{"formula": "BH2OH on Mo(111)", "xc": "detailed balance with unit sticking on rev-vdW-DF2", "remark": "this method missed its lab check on binding energies", "base-10 logarithm of the desorption rate constant in s⁻¹ at 200 °C": -3.1, "base-10 logarithm of the desorption rate constant in s⁻¹ at 300 °C": 0.4, "base-10 logarithm of the desorption rate constant in s⁻¹ at 400 °C": 2.9}
{"formula": "O2 on Ru(0001)", "xc": "detailed balance with unit sticking on optB88-vdW//rev-vdW-DF2", "remark": "the same calculation in rev-vdW-DF2 missed its lab check on binding energies; some starts fell apart, so it may be short-lived", "base-10 logarithm of the desorption rate constant in s⁻¹ at 200 °C": 5.5, "base-10 logarithm of the desorption rate constant in s⁻¹ at 300 °C": 7.3, "base-10 logarithm of the desorption rate constant in s⁻¹ at 400 °C": 8.5}